Simulation summary

With PET-OMAD-S (machine-learned potential), we obtain for Hf2AsP (R3m) a Hill-averaged shear modulus G_H of 75.81 GPa, an E_Hill of 192.1 GPa, a c11 of 210.7 GPa, a c12 of 76.10 GPa, a c13 of 111.3 GPa and a c33 of 223.6 GPa.
Calculations on Zn2Si2PAs3 (C2) with PBEsol yield a Hill-averaged shear modulus G_H of 46.90 GPa, an E_Hill of 117.6 GPa, a Poisson's ratio from the Hill-averaged bulk and shear moduli of 0.254, a polycrystalline longitudinal elastic wave velocity v_l of 5.656 km/s, a shear sound speed (polycrystalline) of 3.248 km/s and an elastic-constant Debye temperature T_D of 391.4 K.
Calculations on orthorhombic Si8C2Sn5Ge (Amm2, orthorhombic) with PET-OMAD-S (machine-learned potential) yield a Hill-averaged shear modulus G_H of 36.88 GPa, an E_Hill of 95.05 GPa, a maximum zone-centre vibrational frequency of the computational cell of 697.2 cm^-1, a Poisson's ratio from the Hill-averaged bulk and shear moduli of 0.289, a polycrystalline longitudinal elastic wave velocity v_l of 5.232 km/s and a shear sound speed (polycrystalline) of 2.852 km/s.
With SevenNet-l3i5 (machine-learned potential), we obtain for tetragonal PbSr4Se5 (I4/m, tetragonal) a Hill-averaged shear modulus G_H of 20.85 GPa, an E_Hill of 53.43 GPa, a c11 of 79.77 GPa, a c12 of 24.82 GPa, a c13 of 17.71 GPa and a c33 of 86.73 GPa.
With MACE-MPA-0 (machine-learned potential), we obtain for monoclinic HfIn2SiO7 (Cm, monoclinic) a Hill-averaged shear modulus G_H of 41.31 GPa, an E_Hill of 110.4 GPa, a maximum zone-centre vibrational frequency of the computational cell of 970.9 cm^-1, a Poisson's ratio from the Hill-averaged bulk and shear moduli of 0.336, a polycrystalline longitudinal elastic wave velocity v_l of 5.331 km/s and a shear sound speed (polycrystalline) of 2.651 km/s.
With PET-OMat-S (machine-learned potential), we obtain for TaW2Mo (Immm) a Hill-averaged shear modulus G_H of 107.2 GPa, an E_Hill of 283.0 GPa, a Poisson's ratio from the Hill-averaged bulk and shear moduli of 0.319, a polycrystalline longitudinal elastic wave velocity v_l of 4.992 km/s, a shear sound speed (polycrystalline) of 2.572 km/s and an elastic-constant Debye temperature T_D of 336.8 K.
With Stillinger-Weber (force field), we obtain for tetragonal ordered HgSe0.2Te0.8 (I-4, tetragonal) a Hill-averaged shear modulus G_H of 15.12 GPa, an E_Hill of 40.69 GPa, a c11 of 61.59 GPa, a c12 of 33.88 GPa, a c13 of 36.47 GPa and a c33 of 59.07 GPa.
With PET-OMat-S+D3(BJ) (machine-learned potential), we obtain for tetragonal GaBSi4P2 (I-4, tetragonal) a Hill-averaged shear modulus G_H of 64.97 GPa, an E_Hill of 160.0 GPa, a maximum zone-centre vibrational frequency of the computational cell of 688.1 cm^-1, a mixing enthalpy with respect to I-42d BSi2P and I-42d GaSi2P of 58.30 meV/atom, a Poisson's ratio from the Hill-averaged bulk and shear moduli of 0.231 and a hardness (Vickers, empirical estimate) of 9.810 GPa.
Calculations on rhombohedral HfZnO3 (R-3, rhombohedral) with PBEsol yield a Hill-averaged shear modulus G_H of 40.99 GPa, an E_Hill of 113.9 GPa, a c11 of 304.4 GPa, a c12 of 170.7 GPa, a c13 of 102.4 GPa and a c33 of 223.0 GPa.
With PET-OMat-S (machine-learned potential), we obtain for CaC6 (P63/mmc) a Hill-averaged shear modulus G_H of 97.16 GPa, an E_Hill of 238.8 GPa, a c11 of 678.6 GPa, a c12 of 122.0 GPa, a c13 of 44.12 GPa and a c33 of 91.69 GPa.
With MACE-MPA-0 (machine-learned potential), we obtain for orthorhombic AgPtY (Cmcm, orthorhombic) a Hill-averaged shear modulus G_H of 30.71 GPa, an E_Hill of 82.59 GPa, a Poisson's ratio from the Hill-averaged bulk and shear moduli of 0.344, a polycrystalline longitudinal elastic wave velocity v_l of 3.536 km/s, a shear sound speed (polycrystalline) of 1.722 km/s and an elastic-constant Debye temperature T_D of 209.0 K.
With PET-OMAD-S (machine-learned potential), we obtain for monoclinic AuAg5Pt9 (Cm, monoclinic) a Hill-averaged shear modulus G_H of 56.32 GPa, an E_Hill of 154.4 GPa, a maximum zone-centre vibrational frequency of the computational cell of 186.3 cm^-1, a mixing enthalpy with respect to R-3m Pt3Au2 and R-3m Pt3Ag2 of -2.770 meV/atom, a Poisson's ratio from the Hill-averaged bulk and shear moduli of 0.371 and a polycrystalline longitudinal elastic wave velocity v_l of 3.933 km/s.